Calculations on tantalum phosphide (I41md) (ε_[110] = +1.6%, uniaxial) with OFR2 yield a strain-induced change in total energy of 4.672 meV/atom and a stress along the uniaxial loading direction (positive for tension) of 6.192 GPa. With PET-OMat-S (machine-learned potential), we obtain for Ti2NbTe4 (C2/m) (+0.75% biaxial strain in the (001) plane) a strain-induced change in total energy of 1.006 meV/atom and a half-trace of the in-plane stress tensor (compression negative) of 0.857 GPa. With SevenNet-l3i5 (machine-learned potential), we obtain for MoWSi4 (P4/nmm) (+2% biaxial strain in the (001) plane, other dimensions held) a strain-induced change in total energy of 16.32 meV/atom and a half-trace of the in-plane stress tensor (compression negative) of 9.149 GPa. With SevenNet-l3i5+D3(BJ) (machine-learned potential), we obtain for tetracyanoethylene (P21/c) ((010) plane strained biaxially by -0.8%) a strain-induced change in total energy of 0.108 meV/atom and a half-trace of the in-plane stress tensor (compression negative) of -0.138 GPa. With MACE-MPA-0 (machine-learned potential), we obtain for the Ti-Os-Fe-Al compound TiOsFeAl (F-43m) ((001) plane strained biaxially by +1.2%) a strain-induced change in total energy of 5.002 meV/atom and a half-trace of the in-plane stress tensor (compression negative) of 4.819 GPa. With EAM (force field), we obtain for the Pt-Co-Pd-Ni compound PtCo2PdNi4 (Pmmm) (ε_[100] = +0.5%, uniaxial) a strain-induced change in total energy of 0.078 meV/atom and a stress along the uniaxial loading direction (positive for tension) of 0.441 GPa. With PET-OMat-S (machine-learned potential), we obtain for MgCd3Te4 (magnesium cadmium telluride) (I-42m) (+1.5% biaxial (110) strain at constant perpendicular cell length) a strain-induced change in total energy of 3.963 meV/atom and a half-trace of the in-plane stress tensor (compression negative) of 1.123 GPa. With GGA-PBEsol, we obtain for In5N2As2Sb (R3m) (+2% [0001] uniaxial strain, lateral dimensions fixed) a strain-induced change in total energy of 3.552 meV/atom and a stress along the uniaxial loading direction (positive for tension) of 2.489 GPa.